DFT results

1. CoNiAl4O8 [F-43m]: MACE-MPA-0 (machine-learned potential) (remark: not the ground state) B0 189 GPa
2. Ac2SiI2 [P-3m1], using the Ac2SiBr2 cell parameters: rev-vdW-DF2 B0 52 GPa
3. UCo2P2 [P4/nmm]: DFT (PBEsol) B0 215 GPa
4. BaPd2Al5 [Immm]: PET-OMat-S (machine-learned potential) B0 67 GPa
5. Sb2STe2 [P2/m]: rev-vdW-DF2 B0 34 GPa
6. Mg8SeTe7 [Pmm2]: r2SCAN meta-GGA B0 39 GPa
7. SiC [P3m1]: DFT-LDA B0 218 GPa [experimental value: SiC (phase not stated): bulk modulus 230.2 GPa (Birch-Murnaghan fit to 68.4 GPa with K0' = 4, diamond anvil cell compression)]
8. vacancy-ordered double perovskite Cs2TeI6: CHGNet 0.3.0 (machine-learned potential) B0 11 GPa
9. LuC2 [C2/c]: PET-OMat-S (machine-learned potential) B0 100 GPa
10. Cd3Be2Se5 [Imm2]: DFT (PBEsol) B0 58 GPa
11. C5H9NSe3S [P1]: rVV10 B0 12 GPa
12. ScNbNi4Al2 [P-6m2]: DFT (PBEsol) B0 157 GPa
13. Ni8AgAu [P2/m]: SevenNet-0 (machine-learned potential) B0 150 GPa
14. Cr4Al [I4/m]: DFT (PBEsol) B0 236 GPa
15. Rb2TaBr6 [Fm-3m], using the Cs2TaBr6 cell parameters: PET-MAD-S 1.6 (machine-learned potential) B0 9 GPa
16. TaAs [Cmcm]: r2SCAN meta-GGA B0 182 GPa
17. SrPtAg4 [P-6m2]: SevenNet-l3i5 (machine-learned potential) B0 74 GPa
18. Ir7Hg [Fm-3m]: SG4 B0 343 GPa
19. Mg2Hg2S3Se [R3m]: PET-OMat-S (machine-learned potential) B0 49 GPa
20. SiGeS4 [P-3m1]: rVV10 B0 43 GPa
21. Fe8Al [I4/mmm]: PET-OMat-S (machine-learned potential) B0 136 GPa
22. Ba5As2OTe [P4/mmm]: HSE06 hybrid DFT B0 36 GPa
23. C6H4Br2O2Te [Pc]: rVV10 B0 15 GPa
24. C54H58Ge2 [P-1]: PET-OMAD-S+D3(BJ) (machine-learned potential) (remark: doubtful: the cell is unstable against strain in DFT) B0 10 GPa